Simulation summary

Formula	System	Functional	Isotropic ¹³C hyperfine coupling a [MHz]	Axial ¹³C hyperfine coupling b (A∥ = a + 2b) [MHz]	Net spin on the atom (in its Voronoi cell) [electrons]	Net s spin on the atom (in its PAW sphere) [electrons]	Net p spin on the atom (in its PAW sphere) [electrons]
4H-CSi	chlorine at the carbon position (ClC), 4H polytype, charge +2, spin 1/2, on the hexagonal site of C, about Cs symmetry, nucleus: C with 4 Si at 1.88 to 1.89 Å, 4.38 Å from the atom with the most spin, mean of 3 alike	HSE	23.2	1.25	0.014	0.003	0.006